single adatom of Ru on Cu(100) with one quarter of its top-layer sites taken by Au by GGA-PBEsol (remark: the same calculation in r2SCAN+rVV10 missed its lab check on metal adatoms; the adatom is metastable, as it's lower once it enters or rearranges the surface; the added element's arrangement is assumed) → energy change on adsorbing an isolated atom on the surface (negative if bound) -4.322 eV
isolated W adatom on a pseudomorphic Mo monolayer on Ru(0001) by r²SCAN+rVV10 (remark: this method missed its lab check on metal adatoms; the added element's arrangement is assumed) → energy change on adsorbing an isolated atom on the surface (negative if bound) -6.630 eV
isolated Cu atom adsorbed on W(110) covered by two pseudomorphic Nb overlayers by r²SCAN+rVV10 (remark: this method missed its lab check on metal adatoms; the added element's arrangement is assumed) → energy change on adsorbing an isolated atom on the surface (negative if bound) -3.762 eV